| formula | system | theory | remark | result |
|---|---|---|---|---|
| Ru(cyclo-CCHCHCHCH)(C₂H₅)(CO)₂* → Ru(C₂H₅)(CO)₂* + cyclo-CCHCHCHCH* on Ru(101̄1) | - | harmonic transition-state theory on rev-vdW-DF2 | this method missed its lab check on barriers; a ligand is bound by another atom than usual; an adsorbate's ring lies on the surface, and has nearly left its metal | log10 of the forward rate constant in s⁻¹ at 200 °C 5.0; log10 of the forward rate constant in s⁻¹ at 300 °C 6.6; log10 of the forward rate constant in s⁻¹ at 400 °C 7.8 |
| Rh(CH₂CHCH₂)(CO)₂* → Rh(CH₂CHCH₂)(CO)* + CO* on NH/Rh(211) (NH precoverage = 7.5 nm⁻²) | 1.07 nm² cell | harmonic transition-state theory on optB88-vdW//rev-vdW-DF2 | the same calculation in rev-vdW-DF2 missed its lab check on clean surfaces' barriers; the layer rearranges into a higher form than its reference, and a lower one may exist; an earlier saddle may be higher; may be too fast, as any rise to the separated fragments isn't counted | log10 of the forward rate constant in s⁻¹ at 200 °C 11.6; log10 of the forward rate constant in s⁻¹ at 300 °C 11.8; log10 of the forward rate constant in s⁻¹ at 400 °C 11.9; log10 of the reactive uptake coefficient at 300 °C, excluding site blocking by the layer 0.0 |